{"compound": "BaInO6I", "space_group": "P312", "method": "GAM", "lowest optical phonon at the zone centre (negative if imaginary) [cm⁻¹]": 91.43, "mean electronic relative permittivity": 3.349, "long-wavelength refractive index (mean over directions)": 1.830, "birefringence (extraordinary less ordinary index)": -0.128}
{"compound": "HfFe4Pd", "space_group": "F-43m", "system": "+4.5% shear strain between [110] and [001]", "method": "DFT-PBEsol", "lowest optical phonon at the zone centre (negative if imaginary) [cm⁻¹]": 131.0}